DFT results

Within LDA, lithium-site nickel in Li1 O1 Rb1 (space group P63/mmc, No. 194) (1 in 8) is found to have a M_tot per cell of 1 μB and a highest spin moment of any atom of 0.806 μB.
A neutral H interstitial in C (space group Fd-3m) (32-atom cell) was studied in r2SCAN+D4, where its M_tot per cell equals 1 μB and its highest spin moment of any atom equals 0.136 μB.
A neutral arsenic monovacancy in Ag1 As1 Ba1 (space group P63/mmc, No. 194) (24-atom cell) was studied in LAK (remark: doubtful: the moment doesn't fit the electron count, so bands are partly filled on this k-mesh), where its M_tot per cell equals 0.556 μB and its highest spin moment of any atom equals 0.028 μB.
Within PBEsol, a neutral H interstitial in NiO (space group R-3m) (28-atom cell) (remark: doubtful: the moment doesn't fit the electron count, so bands are partly filled on this k-mesh) is found to have a M_tot per cell of 0.804 μB and a highest spin moment of any atom of 1.261 μB.
A neutral Li interstitial in ferroelectric LiTaO3 (space group R3c) (40-atom cell) was studied in PBE (remark: doubtful), where its M_tot per cell equals 0.200 μB and its highest spin moment of any atom equals 0.020 μB.
Within PBE, Ge substituting for As in K4HgPAs (space group R3m) (1 in 4) is found to have a M_tot per cell of 1 μB and a highest spin moment of any atom of 0.235 μB.
Within PBEsol0, oxygen-site phosphorus (next to 2 Zr) in PZT 50/50 (space group Pmm2, No. 25) (8.33% P) (remark: doubtful) is found to have a M_tot per cell of 1 μB.
A neutral selenium-on-gallium antisite (site 2 of 2) in 3R-gallium selenide (under -1% of biaxial strain in the (0001) plane, 28-atom cell) was studied in PBE+D3(BJ), where its M_tot per cell equals 1.074 μB and its highest spin moment of any atom equals 0.179 μB.
Within mBJ, zirconium-site bismuth (site 2 of 2) in O8 Si1 Zr3 (space group Cmmm, No. 65) (1 in 6) is found to have a M_tot per cell of 0.933 μB and a highest spin moment of any atom of 0.142 μB.
Indium-site cadmium in indium monotelluride (space group P63/mmc, No. 194) (1 in 16) was studied in r2SCAN+rVV10 (remark: doubtful: the moment doesn't fit the electron count, so bands are partly filled on this k-mesh), where its M_tot per cell equals 0.555 μB and its highest spin moment of any atom equals 0.026 μB.
Within mBJ, Mn substituting for Fe in ε-FeSi (space group P213) (6.25% Mn) (remark: doubtful: the moment doesn't fit the electron count, so bands are partly filled on this k-mesh) is found to have a M_tot per cell of 15.71 μB and a highest spin moment of any atom of 2.240 μB.
Within PBE+D3(BJ), a neutral Al-on-P antisite in AlBNP (space group R3m) (28-atom cell) (remark: doubtful) is found to have a M_tot per cell of 0.217 μB and a highest spin moment of any atom of 0.018 μB.
Bi substituting for Sn (site 2 of 2) in Sn2GeSiO8 (space group Cmm2) (1 in 4) was studied in PBE+D3(BJ) (remark: doubtful), where its M_tot per cell equals 0.250 μB and its highest spin moment of any atom equals 0.032 μB.
Within vdW-DF-C09, Co substituting for Cr in CrF3 (space group R-3c) (1 in 8) (remark: doubtful: the moment doesn't fit the electron count, so bands are partly filled on this k-mesh) is found to have a M_tot per cell of 23.62 μB and a highest spin moment of any atom of 2.752 μB.
Within r2SCAN+D4, a neutral aluminum monovacancy (site 1 of 2) in defect chalcopyrite zinc aluminum selenide (35-atom cell) is found to have a M_tot per cell of 1 μB and a highest spin moment of any atom of 0.243 μB.
The neutral scandium self-interstitial in O8 Sc1 Ta2 Y1 (space group P2, No. 3) (24-atom cell) was studied in PBEsol, where its M_tot per cell equals 0.931 μB and its highest spin moment of any atom equals 0.166 μB.
A neutral zinc monovacancy (site 2 of 3) in Mg1 O6 Zn5 (space group R3, No. 146) (24-atom cell) was studied in PBE+D3(BJ) (remark: doubtful: the moment doesn't fit the electron count, so bands are partly filled on this k-mesh), where its M_tot per cell equals 1.737 μB and its highest spin moment of any atom equals 0.210 μB.
Within PBE+D2, Zr substituting for Sc in ScCl3 (space group R-3) (25% Zr) is found to have a M_tot per cell of 1 μB and a highest spin moment of any atom of 0.361 μB.
A neutral beryllium monovacancy (site 5 of 5) in Be5 O6 Zn1 (space group Cm, No. 8) (36-atom cell) was studied in PBEsol+D3, where its M_tot per cell equals 2 μB and its highest spin moment of any atom equals 0.318 μB.
A neutral gallium monovacancy in Ga1 In1 S3 (space group R3c, No. 161) (40-atom cell) was studied in r2SCAN+rVV10 (remark: doubtful), where its M_tot per cell equals 2.936 μB.
Within LDA, nitrogen-site carbon (next to 1 Ge) in magnesium germanium nitride (space group R3m, No. 160) (1 in 32) (remark: doubtful: the moment doesn't fit the electron count, so bands are partly filled on this k-mesh) is found to have a M_tot per cell of 1.25 μB and a highest spin moment of any atom of 0.722 μB.
A neutral indium monovacancy (site 2 of 5) in Ga1 In5 N6 (space group P3m1, No. 156) (36-atom cell) was studied in PBE+D3, where its M_tot per cell equals 3 μB and its highest spin moment of any atom equals 0.779 μB.
A neutral tantalum monovacancy (6-fold site) in O10 Ta3 V1 (space group P-4, No. 81) (28-atom cell) was studied in PBEsol (remark: doubtful: the moment doesn't fit the electron count, so bands are partly filled on this k-mesh), where its M_tot per cell equals 4.894 μB and its highest spin moment of any atom equals 1.352 μB.
A neutral O vacancy (3-fold site) in H2FeSO5 (space group C2/c) (36-atom cell) was studied in LAK, where its M_tot per cell equals 16 μB and its highest spin moment of any atom equals 3.690 μB.